First-principles data

BeCd3Se2Te2 in Pmm2 by SevenNet-l3i5 (machine-learned potential) → wavenumber of the lowest-lying optical phonon at the Brillouin zone centre (negative if imaginary) 27.21 1/cm
IrCuGa4 in I422 by GGA-PBEsol (remark: without LO-TO splitting) → highest-frequency Γ mode without LO–TO splitting 286 1/cm
LaYCuGe in Amm2 by HSE06 (remark: without LO-TO splitting) → highest-frequency Γ mode without LO–TO splitting 180 1/cm
MgPbP2O8 in C2/m by r²SCAN → average of the 6 shortest interatomic distances from the Pb site 2.182 angstrom